Computed values

As measured, undoped Cu2HgSe4Sn (stannite, I-42m) has a band gap of 0.17 eV (300 K, direct).
Q: What does DFT-HSE06 give for Ge at the Sn position in stannite-type Cu2HgSe4Sn (1/4 substitution)?
A: The calculated largest spacing between adjacent energy levels near the Fermi level is 0.394 eV and the calculated electronic gap between occupied and empty levels is 0.394 eV.

Q: What does evGW0@r2SCAN give for rhombohedral Al5GaP6 in R3, no. 146?
A: The calculated largest spacing between adjacent energy levels near the Fermi level is 2.654 eV and the calculated electronic gap between occupied and empty levels is 2.654 eV.

Q: What does GFN1-xTB (tight binding) give for tetragonal GeSi7 in I-42m, no. 121?
A: The calculated largest spacing between adjacent energy levels near the Fermi level is 0.298 eV and the calculated electronic gap between occupied and empty levels is 0.298 eV.

Q: What does DFT-r2SCAN give for monoclinic FeLaO6SnSr in Pc, no. 7 (remark: not the ground state)?
A: The calculated largest spacing between adjacent energy levels near the Fermi level is 1.497 eV and the calculated electronic gap between occupied and empty levels is 1.497 eV.

Q: What does HISS give for monoclinic C4CoHgN4S4 in C2, no. 5?
A: The calculated largest spacing between adjacent energy levels near the Fermi level is 3.963 eV, the calculated electronic gap between occupied and empty levels is 3.963 eV and the largest on-site spin moment is 2.587 μ_B.

Task: estimate the r2SCAN0 result for a neutral Te vacancy in monoclinic N2Rb2Te in C2/c, no. 15 (30-atom host supercell).
Answer: calculated largest spacing between adjacent energy levels near the Fermi level 2.074 eV, calculated electronic gap between occupied and empty levels 0.803 eV, total magnetic moment per cell 2 μ_B and largest on-site spin moment 0.106 μ_B

Q: What does DFT-HSE06 give for B substituting for Si in Cu2HgSiS2Se2 in C2 (1 in 4)?
A: The calculated largest spacing between adjacent energy levels near the Fermi level is 1.223 eV and the calculated electronic gap between occupied and empty levels is 0.000 eV.

When undoped NiMoO4 (C2/m) is measured, the optical gap is 2.81 eV (powder, UV-Vis diffuse reflectance).
Q: What does DFT-HSE06 give for H at the O position (site 5 of 5) in alpha-nickel molybdate (1/16 substitution)?
A: The calculated largest spacing between adjacent energy levels near the Fermi level is 2.585 eV, the calculated electronic gap between occupied and empty levels is 2.585 eV, the total magnetic moment per cell is 7 μ_B and the largest on-site spin moment is 1.739 μ_B.

Task: estimate the DFT-PBEsol result for Na substituting for K in KAcCl4 in P4/mmm (25% Na).
Answer: calculated largest spacing between adjacent energy levels near the Fermi level 4.416 eV and calculated electronic gap between occupied and empty levels 4.416 eV

Task: estimate the DFT-HSE06 result for triclinic Al2As7In5 in P1, no. 1.
Answer: calculated largest spacing between adjacent energy levels near the Fermi level 0.992 eV and calculated electronic gap between occupied and empty levels 0.992 eV

Q: What does DD-r2SCANH give for Bi substituting for Hf in HfZrO4 in I41md (1 in 4)?
A: The calculated largest spacing between adjacent energy levels near the Fermi level is 3.410 eV, the calculated electronic gap between occupied and empty levels is 1.712 eV, the total magnetic moment per cell is 1 μ_B and the largest on-site spin moment is 0.203 μ_B.

Task: estimate the DFT (LDA) result for a neutral Te vacancy (site 7 of 10) in MgCdZn8Te10 in P1 (40-atom cell).
Answer: calculated largest spacing between adjacent energy levels near the Fermi level 1.107 eV and calculated electronic gap between occupied and empty levels 1.107 eV